Simulation summary

LaN6Nd5 (space group C2/m) by r²SCAN => volume 17.4 A^3/atom
OsSc3Zn2 (space group Cmmm) by r²SCAN => bare Drude plasma energy 3.48 eV, smallest principal Drude plasma energy ħω_p 2.65 eV, lowest volume plasmon energy Ep 13.55 eV, solar absorptivity of the opaque material 48 %, daylight transmittance of a 10 nm film 22 %, width of the hyperbolic frequency range 0.00 eV
FeLi4NbO6 (space group C2) by r²SCAN+U shifted to the HSE06 gap => static refractive index n(0) 2.03, high-frequency dielectric constant ε∞ 4.13, n at 589 nm 2.09, double refraction at long wavelengths 0.105, optical birefringence at 589 nm 0.121, Abbe number (νd) 24
CuGa2Ni9 (space group P4/mmm) by r²SCAN => lightness in the CIE L*a*b* color space 84, a* coordinate in CIELAB color space -1, CIELAB b* 2, chroma C* 3
O8Rb3V2Yb (space group P-3m1) by HSE => calculated minimum direct energy gap 4.76 eV
Cd2CsK3Sn2 (space group Pm) by r²SCAN => effective mass of electrons 0.57 m0
AmLa3Li2O12Sb2 (space group P1) by r²SCAN => average Bader volume of Li 3.1 Å3, average Bader volume of La 17.9 Å3, average Bader volume of Am 17.5 Å3, average Bader volume of Sb 8.6 Å3, average Bader volume of O 13.4 Å3
AgIr2Y3 (space group P4/mmm) by r²SCAN => EFG tensor eigenvalue Vzz for Ag 2.34 ×10²¹ V/m², asymmetry parameter η of the Ag EFG tensor 0.00
CuMnS2 (space group R3m) by r²SCAN => volume 18.9 A^3/atom
C15H14N4O5 (space group P-1) by r²SCAN+rVV10 => density of states effective mass for electrons 7.6 m0, conduction band effective density of states Nc at 300 K 5.3e+20 cm⁻³, energy separation to the next conduction band 0.13 eV, hole mass 7.1 m0, mdh* 7.7 m0, 300 K effective density of valence-band states NV 5.3e+20 cm⁻³
BiN2F5 (space group Immm) by r²SCAN + SOC => energy separation of the spin-split valence bands 0.00 meV, valence-band spin-splitting constant 0.00 eV Å, spin-splitting energy ΔE (CB) 0.00 meV, spin-splitting parameter α of the conduction band 0.00 eV Å
Cm2Se2S (space group Cmcm) by r²SCAN+rVV10 => E_f -2.13 eV per atom
Cu2FePd8 (space group C2/m) by r²SCAN => total magnetic moment per atom 0.51 μB/atom
ErP5O14 (space group C2/c) by r²SCAN => E_f -2.55 eV per atom
Rb2CaNp3O12 (space group C2/m) by r²SCAN+U => E_f -2.70 eV per atom
TlCaPO4 (space group P21/m) by r²SCAN+rVV10 shifted to the HSE06 gap => refractive index at 589 nm nearly normal to the bc plane 1.82, refractive index nb at 589 nm 1.83, refractive index at 589 nm at 5° to the c axis 1.84
CuPtZn3 (space group C2/c) by r²SCAN => volume 13.5 A^3/atom
La2Rh3Sn5 (space group Cmc21) by r²SCAN => average partial charge on lanthanum by Bader partitioning 1.43 e, average partial charge on rhodium by Bader partitioning -1.08 e, average partial charge on tin by Bader partitioning 0.07 e
AgCu2S4Sb (space group I-42m) by r²SCAN => lightness in the CIE L*a*b* color space 58, a* coordinate in CIELAB color space 4, CIELAB b* -5, chroma C* 6
Au2Cu2Zn (space group C2/m) by r²SCAN => average partial charge on copper by Bader partitioning 0.22 e, average partial charge on gold by Bader partitioning -0.50 e, average partial charge on zinc by Bader partitioning 0.56 e
Sr2Pd5As4 (space group Fmmm) by r²SCAN => imaginary part of the dielectric constant due to interband transitions at 0.5 eV 42, imaginary part of the dielectric constant due to interband transitions at 0.75 eV 38, imaginary part of the dielectric constant due to interband transitions at 1 eV 35, imaginary part of the dielectric constant due to interband transitions at 1.25 eV 28, imaginary part of the dielectric constant due to interband transitions at 1.5 eV 18, imaginary part of the dielectric constant due to interband transitions at 2 eV 14
PdZn2Zr3 (space group P4mm) by r²SCAN => Zr 4d partial density of states at the Fermi level per eV per Zr atom 0.98, Pd 4d partial density of states at the Fermi level per eV per Pd atom 0.20, Zn 3d partial density of states at the Fermi level per eV per Zn atom 0.014
ZnScInSe3 (space group Cmcm) by HSE => calculated minimum direct energy gap 1.90 eV, calculated energy gap including spin-orbit interaction 1.72 eV
Y4Au3In (space group P4/mmm) by r²SCAN => bulk elastic modulus 84 GPa